Simulation summary

Calculations on MoCo₃SiGe₃ (P1) with PBEsol yield a mean density of states in a window of roughly ±0.4 eV centred on EF of 0.839 states/eV per atom and a ΔE_mix vs. R3 MoCo₃Si₄ and R3 MoCo₃Ge₄ of 8.748 meV atom⁻¹.
With PBEsol, we obtain for the V_P⁰ defect (site 1 of 2) in TaWMo₄P₆ (P1) (36-atom cell) a mean density of states in a window of roughly ±0.4 eV centred on EF of 0.505 states/eV per atom.